{"formula": "Si6C5Ge", "sg": "P3m1", "xc": "GFN1-xTB (tight binding)", "volume [Å3/atom]": 13}